DFT results

dehydrated surface of amorphous SiO2 bearing strained, exposed Si centers and 1.4 free OH groups per square nanometer, reaction SnCl4 → SnCl3* + Cl* (opening one of the surface's Si-O bonds), cell footprint 1.45 nm², gas pressure set to 10 Pa by transition-state theory on HSE06-D3(BJ)//r2SCAN+rVV10 (remark: r2SCAN+rVV10 missed its lab check on sticking probabilities; an unconfirmed saddle; one patch of a glass that a learned potential made; the slab has a lower form; with estimated vibrations) -> Arrhenius activation energy referenced to the adsorbed state at 250 °C 0.68 eV, log10 of the forward rate constant from the adsorbed state (s⁻¹) at 250 °C 6.6, log10 of the reverse rate constant in s⁻¹ at 250 °C -10.4, log10 of the reactive sticking probability at 250 °C -2.1
amorphous Si3N4 film surface with NH2 and NH site densities of 4.3 and 4.3 nm⁻², respectively, reaction NH2* + OctSH → C8H17S* + NH3 (OctSH = 1-octanethiol), cell footprint 2.33 nm², gas pressure set to 10 Pa by transition-state theory on ωB97M-V//r2SCAN+rVV10 (remark: r2SCAN+rVV10 missed its lab check on sticking probabilities; its edge-sharing tetrahedra may be unusually reactive; one patch of a glass that a learned potential made; the slab has a lower form) -> Arrhenius activation energy referenced to the adsorbed state at 250 °C 1.20 eV, log10 of the forward rate constant from the adsorbed state (s⁻¹) at 250 °C 0.3, log10 of the reverse rate constant in s⁻¹ at 250 °C 0.6, log10 of the reactive sticking probability at 250 °C -9.5
amorphous Al2O3 with 7.2×10¹⁴ OH/cm², reaction [C6H6N]* + Ru(tmm)(CO)3 → [C6H6N]Ru(tmm)(CO)2* + CO (Ru(tmm)(CO)3 = tricarbonyl(trimethylenemethane)ruthenium) at a full inhibitor layer of aniline (bound by aniline + OH* → C6H6N* + H2O; 4.5 per nm²), less one molecule per cell,, cell footprint 1.11 nm², gas pressure set to 10 Pa by transition-state theory on HSE06-D3(BJ)//r2SCAN+rVV10 (remark: not checked against measurements; an unconfirmed saddle; one patch of a glass that a learned potential made; the slab has a lower form; with estimated vibrations) -> Arrhenius activation energy referenced to the adsorbed state at 250 °C 1.72 eV, log10 of the forward rate constant from the adsorbed state (s⁻¹) at 250 °C -4.6, log10 of the reverse rate constant in s⁻¹ at 250 °C 9.3, log10 of the reactive sticking probability at 250 °C -18.1
bare Cu(111) surface, reaction HfCp(NMe2)3 → C11H22HfN3* + H* (by C-H scission; HfCp(NMe2)3 = (cyclopentadienyl)tris(dimethylamido)hafnium), cell footprint 0.88 nm², gas pressure set to 10 Pa by transition-state theory on optB88-vdW//r2SCAN+rVV10 (remark: r2SCAN+rVV10 missed its lab check on sticking probabilities; crowded by its periodic images) -> Arrhenius activation energy referenced to the adsorbed state at 250 °C 0.35 eV, log10 of the forward rate constant from the adsorbed state (s⁻¹) at 250 °C 11.6
bare W(110) surface, reaction Hf(NEtMe)4 → C12H31HfN4* + H* (by C-H scission; Hf(NEtMe)4 = tetrakis(ethylmethylamido)hafnium) at a full inhibitor layer of 3-hexyne (bound by hexyne → C6H9* + ½ H2; 3.4 per nm²), less one molecule per cell,, cell footprint 1.48 nm², gas pressure set to 10 Pa by transition-state theory on rev-vdW-DF2//r2SCAN+rVV10 (remark: not checked against measurements; with estimated vibrations) -> Arrhenius activation energy referenced to the adsorbed state at 250 °C 0.60 eV, log10 of the forward rate constant from the adsorbed state (s⁻¹) at 250 °C 3.7, log10 of the reverse rate constant in s⁻¹ at 250 °C 1.3, log10 of the reactive sticking probability at 250 °C -9.7
bare Ru(0001) surface, reaction AlH3(NMe3) → AlH2(NMe3)* + H* (AlH3(NMe3) = trihydrido(trimethylamine)aluminium), cell footprint 1.01 nm², gas pressure set to 10 Pa by transition-state theory on r2SCAN+rVV10 (remark: this method missed its lab check on sticking probabilities) -> Arrhenius activation energy referenced to the adsorbed state at 250 °C 0.09 eV, log10 of the attempt frequency for reaction from the adsorbed state in s⁻¹ at 250 °C 13.7, log10 of the forward rate constant from the adsorbed state (s⁻¹) at 250 °C 12.8, log10 of the reverse rate constant in s⁻¹ at 250 °C 12.9, log10 of the reactive sticking probability at 250 °C 0.0
amorphous HfO2 with 6.7×10¹⁴ OH/cm², reaction O-H* + HfCl4 → O-HfCl3* + HCl at a full inhibitor layer of butanethiol (bound by BuSH + OH* → C4H9S* + H2O; 3.3 per nm²), less one molecule per cell,, cell footprint 1.19 nm², gas pressure set to 10 Pa by transition-state theory on rev-vdW-DF2//r2SCAN+rVV10 (remark: not checked against measurements; an unconfirmed saddle; one patch of a glass that a learned potential made; with estimated vibrations) -> Arrhenius activation energy referenced to the adsorbed state at 250 °C 0.79 eV, log10 of the forward rate constant from the adsorbed state (s⁻¹) at 250 °C 5.5, log10 of the reverse rate constant in s⁻¹ at 250 °C 10.1, log10 of the reactive sticking probability at 250 °C 0.0
bare TiN(100) slab, reaction [C4H9O3P]H* + Hf(NMe2)4 → [C4H9O3P]Hf(NMe2)3* + HNMe2 (Hf(NMe2)4 = tetrakis(dimethylamido)hafnium) at a full inhibitor layer of butylphosphonic acid (bound by BuPO3H2 → PC4H10O3* + ½ H2; 5.6 per nm²), cell footprint 1.78 nm², gas pressure set to 10 Pa by transition-state theory on rev-vdW-DF2//r2SCAN+rVV10 (remark: not checked against measurements; from a constrained structure, not a true saddle; its electronic state is in doubt; with estimated vibrations) -> Arrhenius activation energy referenced to the adsorbed state at 250 °C 6.89 eV, log10 of the forward rate constant from the adsorbed state (s⁻¹) at 250 °C -58.6